First-principles data

Mg7Sb (space group P-6m2), In substituting for Mg (site 2 of 3), 1 in 42 | r²SCAN | density of states within about 0.4 eV of the Fermi level 0.347 states/eV per atom
VPd3 (space group P63/mmc), (0001) surface, 6.6 Å film | HSE06 (remark: doubtful: the cells may be in different spin or electronic states, so their differences needn't come from the stated change) | density of states within about 0.2 eV of the Fermi level 0.325 states/eV per atom | spin polarisation near the Fermi level 36.60 % | largest spin moment on one atom 2.178 μB
ScAgSe2 (space group P-3m1), (10-10) surface, 16.7 Å film | LAK | electron affinity 4.41 eV
tetragonal Ru4Pt3 (space group #139), neutral vacancy on the Ru sublattice (site 2 of 2), 35-atom cell | HSE06 | density of states within about 0.4 eV of the Fermi level 0.727 states/eV per atom